DFT results

Ca₂LaScCu₂Se₆ (Pm), 1 + 1 superlattice by LDA (remark: doubtful: it includes the strain energy of another functional's geometry) => enthalpy of formation -1.46 eV/atom
Hf₂Pd₂Ni₂ZnGa (P4̄m2), 1 + 1 superlattice by HSE06 (remark: doubtful: it includes the strain energy of another functional's geometry) => enthalpy of formation -0.65 eV/atom
PdNiSi (P4/nmm) by MACE-MPA-0 (machine-learned potential) => enthalpy of formation -0.64 eV/atom
HfVSe₄ (P3̄m1), 1 + 1 superlattice by r²SCAN+D3(BJ) => cell volume per atom 22.7 Å^3/atom